{"compound": "Pt(111) with 3.7 F per nm² on its terrace", "system": "etch step *PtF4 + *F → PtF5(g) (the Pt is an adatom, and takes F from the terrace), 1.07 nm² cell", "method": "r2SCAN+rVV10", "remark": "not checked against measurements; its electronic state is in doubt; other bonds change too", "E_act [eV]": 1.11, "Ea,rev (from the adsorbed products) [eV]": 1.08}
{"compound": "Ge(100)-(2×1), with one OH and one H on each dimer, and every OH on the same side of the row", "system": "band of the O-H stretch of OH bonded to Ge (2 modes per cell) at the reacting site after the step O-H* + MoO2Cl2 → O-MoO2Cl* + HCl, 1.3 nm² cell", "method": "rev-vdW-DF2", "remark": "the product may have lower forms", "average length of the stretching bonds [angstrom]": 0.975}
{"compound": "P21/c HfO2 with 6.25% of the cations replaced by Y and 6.25% by Nb", "system": "clamped to the polar phase's (001) plane at 0% biaxial strain, in its own lowest orientation, one quasi-random Hf28Y2Nb2O64 cell", "method": "r2SCAN+rVV10", "remark": "not checked against measurements", "direction-averaged clamped-strain static permittivity": 18.3, "static εzz at fixed strain, z along the film normal, the long axis along z and the twofold axis normal to z": 15.2, "average ion-clamped dielectric constant ε∞": 4.69, "ε_min^S (static, smallest principal value)": 14.8, "intermediate principal component of the static permittivity tensor (clamped)": 19.7, "largest principal static εr at constant strain": 20.4}
{"compound": "gas-phase dissociative electron attachment e⁻ + Cp → C5H4⁻ (SMILES [C]1C=CC=C1) + H", "system": "parent molecule: cyclopentadienyl radical", "method": "PBE0-D3(BJ)//ωB97X-D3(BJ)", "remark": "not checked against measurements", "thermochemical reaction threshold ΔE(0 K) [eV]": 3.02}
{"compound": "Zn-Ti co-doped wurtzite Al0.67Sc0.33N with 4.17% Zn and 4.17% Ti on the cation sites", "system": "stress-free, one quasi-random Al28Sc16Ti2Zn2N48 cell", "method": "DFT-r2SCAN", "remark": "the same calculation in r2SCAN+rVV10 missed its lab check", "electromechanical coupling coefficient k_t² [%]": 21.0}
{"compound": "YAl3N4", "space_group": "Cm, No. 8", "system": "B_Y center, an ordered alloy, with the pure elements as reservoirs", "method": "r2SCAN with HSE06 band edges", "remark": "not checked against measurements", "defect formation energy with EF halfway between the VBM and CBM [eV]": 0.91, "most stable charge state with the Fermi level at midgap [e]": 0.00}
{"compound": "clean copper (111) surface", "system": "reaction C2H3O2* + NH3 → AcOH + NH2* at a full inhibitor layer of acetic acid (bound by AcOH → C2H3O2* + ½ H2; 6.7 per nm²), 1.48 nm² cell", "method": "optB88-vdW//r2SCAN+rVV10", "remark": "r2SCAN+rVV10 missed its lab check on layers' densities and losses; includes a rearrangement of the surface; other bonds change too", "Ea from the adsorbed state [eV]": 0.75}
{"compound": "Σ5 (310)[001] symmetric tilt grain boundary in rock-salt ZrN", "method": "DFT-r2SCAN", "shortest N-N contact [angstrom]": 3.07, "shortest N–Zr interatomic distance [angstrom]": 2.16, "shortest Zr-Zr contact [angstrom]": 3.09}
{"compound": "amorphous In-Ga mixed oxide with a molar In-to-Ga ratio of 1:1", "system": "O atom (bonded to 1 In and 2 Ga; 3.67 Å from the defect) at an O vacancy holding one H (charge -1; as H on metal; the missing O was bonded to 3 In; nearest metals In at 1.6 Å, In at 2.1 Å, Ga at 3.1 Å, In at 3.5 Å and In at 3.6 Å)", "method": "DFT-r2SCAN", "remark": "not checked against measurements; a learned potential made the glass; it may ionize in a larger cell; metals trap two of the electrons, and in HSE06 such forms are almost never as stable as charge +1; without the cell's charged background, about 0.2 eV higher per unit of positive charge; with the core hole its sign may differ", "initial-state contribution to the O 1s binding energy shift from the average over O atoms in the defect-free film [eV]": -0.34, "initial-state O 1s core-level binding energy shift relative to the same atom in the defect-free structure [eV]": -0.23}
{"compound": "antipolar orthorhombic (Pbca) Hf0.5Zr0.5O2 with Mg on 3.12% of the cation sites and compensating vacancies on 1.56% of the O sites", "system": "clamped to the polar phase's (111) plane at +3% biaxial strain, in its own lowest orientation, one quasi-random Zr16Hf15MgO63 cell", "method": "DFT (LDA)", "remark": "not checked against measurements", "relative energy (polar Pca2_1 film = 0) [meV per formula unit]": 4.8}
{"compound": "reaction of H2O2 with Si(OH)3(OSiH3) in water to give Si(OH)3(OOH) and SiH3(OH)", "system": "undissociated molecules at 1 mol/L in pure water, no explicit solvent", "method": "ωB97M-V/SMD//B3LYP-D4", "remark": "checked against only a few measurements", "ΔG of reaction (25 °C) [kJ/mol]": 28.5, "reaction electronic energy [kJ/mol]": 32.0}
{"compound": "clean (110) surface of RuAl", "system": "O atom (bonded to C, and to Ru of the surface; one of 3 alike) of intact adsorbed tricarbonyl(2,3-dimethylbutadiene)ruthenium, coverage 1.00 per nm²", "method": "r2SCAN ΔSCF on r2SCAN+rVV10 geometries", "remark": "its lab check passed, but had no case like this; at best metastable, as a reacted form is lower", "EB(O 1s) (EF = 0, calibrated to one experimental line) [eV]": 530.92}
{"compound": "O3 adsorption complex on Si0.5Ge0.5(100)-(2x1) at an chlorine coverage of one atom per dimer atom", "system": "coverage 0.82 per nm², intact", "method": "r2SCAN+rVV10", "remark": "one random arrangement of the alloy; at best metastable, as a reacted form is lower in r2SCAN+rVV10; a bond of the surface opens", "shortest bond from adsorbate O to surface Si [angstrom]": 1.69, "largest change in oxygen-oxygen bond length on adsorption [angstrom]": 0.213}
{"compound": "Cu + Re system (two neutral atoms in free space)", "system": "lowest electronic state found, spin-unrestricted", "method": "scalar-relativistic r2SCAN", "S² expectation value at an internuclear distance of 0.8 Å": 2.04, "S² expectation value at an internuclear distance of 0.9 Å": 2.06, "S² expectation value at an internuclear distance of 1 Å": 2.09, "S² expectation value at an internuclear distance of 1.1 Å": 2.10, "S² expectation value at an internuclear distance of 1.2 Å": 6.01, "S² expectation value at an internuclear distance of 1.3 Å": 6.01}
{"compound": "F-43m GaAs host with silicon incorporated at 3.12% of the arsenic lattice positions (6.9×10²⁰ cm⁻³)", "system": "periodic array of neutral dopants, at the undoped r2SCAN lattice, no spin-orbit coupling", "method": "DFT-r2SCAN", "remark": "not checked against measurements", "hole Fermi energy (Ev − EF) with the acceptors replaced by host atoms and their holes compensated by jellium [eV]": 0.224}
{"compound": "an isolated pair of neutral Be and Mn atoms", "system": "lowest electronic state found, relative to the separate atoms", "method": "scalar-relativistic MP2", "remark": "not checked against measurements; less sure, as one determinant describes the pair poorly", "interatomic potential energy U(r) at r = 1.3 Å [eV]": 7.268, "interatomic potential energy U(r) at r = 1.4 Å [eV]": 5.840, "interatomic potential energy U(r) at r = 1.6 Å [eV]": 3.377, "interatomic potential energy U(r) at r = 1.8 Å [eV]": 2.403}
{"compound": "In + Ir system (two neutral atoms in free space)", "system": "lowest electronic state found, classical scattering by the repulsive part of the potential, by centre-of-mass energy", "method": "scalar-relativistic PBE0", "remark": "not checked against measurements", "σm at 100 eV [Å²]": 5.53, "σm at 300 eV [Å²]": 3.64, "σm at 1000 eV [Å²]": 2.10, "σm at 3000 eV [Å²]": 1.19}
{"compound": "the gas-phase dissociation GePhCl3⁺ → GeCl3⁺ + Ph", "method": "ωB97M-V//ωB97X-D3(BJ)", "remark": "not checked against measurements", "dissociation energy (T = 0 K) [eV]": 2.80}
{"compound": "gas-phase reaction WH2Cp2 → WH2Cp + Cp", "method": "r2SCAN-D4//PBE0-D3(BJ)", "remark": "not checked against measurements; a ground state's spin is unsure", "ΔHr(T = 298 K) [kJ/mol]": 510.1}
{"compound": "LiPt", "space_group": "P-6m2, No. 187", "method": "r2SCAN + Boltzmann transport", "remark": "this method missed its lab check", "phonon-limited electrical resistivity along a at 295 K [μΩ cm]": 3.30, "electron-phonon resistivity at 295 K along [001] [μΩ cm]": 11.4, "orientationally averaged phonon-limited resistivity at 295 K [μΩ cm]": 4.32}
{"compound": "In-Ga-Zn oxide (amorphous, 1:1:4 metal atomic ratio)", "system": "O atom (bonded to 1 In and 3 Zn; 3.44 Å from the defect) at interstitial H (charge +1; as a hydroxyl; nearest metals Zn at 2.4 Å, Ga at 2.5 Å, Zn at 2.7 Å, Zn at 2.7 Å and Zn at 2.7 Å)", "method": "DFT-r2SCAN", "remark": "not checked against measurements; a learned potential made the glass; includes a lasting rearrangement of the glass; without the cell's charged background, about 0.2 eV higher per unit of positive charge; with the core hole its sign may differ", "initial-state contribution to the O 1s binding energy shift from the average over O atoms in the defect-free film [eV]": -0.40, "initial-state O 1s core-level binding energy shift relative to the same atom in the defect-free structure [eV]": 0.09}
{"compound": "wurtzite AlN with Mg on 8.33% of the cation sites and Hf on 8.33% of the cation sites", "system": "(0001) film at -1% biaxial strain, one quasi-random Al40Mg4Hf4N48 cell", "method": "DFT-r2SCAN", "remark": "the same calculation in r2SCAN+rVV10 missed its lab check", "εxx^∞ (x ⊥ c)": 4.46, "ε∞ (E ∥ c)": 4.71}
{"compound": "NH3 on Cl-precovered Rh(111) (6.0 Cl/nm²)", "system": "1.01 nm² cell", "method": "optB88-vdW//rev-vdW-DF2", "remark": "the same calculation in rev-vdW-DF2 missed its lab check on clean surfaces", "adsorption energy (negative values indicate binding) [eV]": -1.41, "ΔΔE_ads vs. clean surface (positive = weaker binding) [eV]": -0.27}
{"compound": "gas-phase reaction Rh(allyl)(C2H4)2 → Rh(C2H4)2 + allyl", "method": "a collision-limit estimate on ωB97M-V//PBE0-D3(BJ)", "remark": "not checked against measurements; unsure, as CCSD(T) disagrees", "upper-limit estimate of log10(k∞ / s⁻¹) at T = 200 °C": -7.9, "upper-limit estimate of log10(k∞ / s⁻¹) at T = 300 °C": -3.2, "upper-limit estimate of log10(k∞ / s⁻¹) at T = 400 °C": 0.2}